Simulation summary

[HSE06] La₂Pd₄Zn₃In (P-4m2, tetragonal), neutral La on the Pd site (site 1 of 3), supercell size: 30 atoms, reference: pure elements (remark: doubtful: it includes the strain energy of another functional's geometry): E_form = 2.44 eV
[r2SCAN] SrAg₂S₂ (I4₁/amd, tetragonal), neutral Sr monovacancy, supercell size: 30 atoms, reference: pure elements: E_form = 7.00 eV
[TM] CuPtSb (F-43m, cubic), neutral Cu monovacancy, supercell size: 24 atoms, reference: pure elements (remark: doubtful: it includes the strain energy of another functional's geometry): E_form = 0.53 eV
[SevenNet-0 (machine-learned potential)] PdCuZn₂ (P4/mmm, tetragonal), neutral Pd monovacancy, supercell size: 32 atoms, reference: pure elements: E_form = 1.52 eV
[r2SCAN+D3(BJ)] Ba₂CuPoO₆ (Fm-3m, cubic), neutral Cu on the Po site, supercell size: 40 atoms, reference: pure elements (remark: doubtful: it includes the strain energy of another functional's geometry): E_form = 3.54 eV
[HSE06] InAl5P2As4 (P3m1), neutral Al-on-In antisite, 48-atom cell, from the pure elements (remark: doubtful: it includes the strain energy of another functional's geometry): E_form = -0.85 eV
[PBEsol] BaMg₄Ge₃ (P4/mmm, tetragonal), neutral Mg monovacancy, supercell size: 32 atoms, reference: pure elements: E_form = 1.28 eV
[PBEsol] SrAu2AgZn2 (P-3m1), neutral Au interstitial, 36-atom cell, from the pure elements (remark: doubtful): E_form = 0.61 eV
[HSE06] Ca₂CuN₂ (I4/mmm, tetragonal), neutral native Ca interstitial, supercell size: 25 atoms, reference: pure elements (remark: doubtful: it includes the strain energy of another functional's geometry): E_form = 0.83 eV
[optB88-vdW] CuSnSb (P3m1), neutral Sb vacancy, 27-atom cell, from the pure elements (remark: doubtful: it includes the strain energy of another functional's geometry): E_form = 1.19 eV
[PET-OMat-S (machine-learned potential)] CaMg₂Au₂ (P4/mmm, tetragonal), neutral Ca on the Au site, supercell size: 30 atoms, reference: pure elements: E_form = 1.93 eV
[LDA] Zn₃InAlSe₆ (R3, rhombohedral), neutral Se monovacancy (next to 1 Al, 1 In and 1 Zn), supercell size: 33 atoms, reference: pure elements (remark: doubtful: it includes the strain energy of another functional's geometry): E_form = 2.54 eV
[optPBE-vdW] GaNbO4 (I41md), neutral Nb-on-Ga antisite, 36-atom cell, from the pure elements (remark: doubtful: it includes the strain energy of another functional's geometry): E_form = -1.48 eV
[r2SCAN] HfTi₅Ga₆ (Immm, orthorhombic), neutral Hf on the Ga site (next to 4 Ga, 2 Hf and 6 Ti), supercell size: 36 atoms, reference: pure elements: E_form = 1.83 eV
[PET-OMAD-S (machine-learned potential)] HfTe₅, neutral Te monovacancy (site 2 of 5) in a sheet, 30-atom supercell, Hf-rich conditions: E_form = 0.23 eV
[r2SCAN] SnSi₆C (P3m1, trigonal), neutral Si monovacancy (site 2 of 6), supercell size: 32 atoms, reference: pure elements (remark: doubtful): E_form = 3.10 eV